{"compound": "AlGa2AsNP", "space_group": "#20", "method": "PBE+D3(BJ)", "remark": "doubtful: it includes the strain energy of another functional's geometry", "mixing enthalpy with respect to I-4m2 Ga2AlAs2P and I-4m2 Ga2AlN2P [meV atom⁻¹]": 39.39}